{"compound": "BaTi(AsO4)2", "space_group": "P-3", "method": "DFT-r2SCAN", "bulk over shear modulus": 1.34, "longitudinal sound speed [km/s]": 4.46, "transverse sound speed [km/s]": 2.73, "mean sound speed [km/s]": 3.01, "Debye temperature [K]": 369, "minimum lattice thermal conductivity [W/(m K)]": 0.93}
{"compound": "C3H3MnNaO6", "space_group": "P213", "method": "r²SCAN+U+rVV10", "bulk over shear modulus": 1.49, "longitudinal sound speed [km/s]": 4.00, "transverse sound speed [km/s]": 2.38, "mean sound speed [km/s]": 2.64, "Debye temperature [K]": 331, "minimum lattice thermal conductivity [W/(m K)]": 0.87}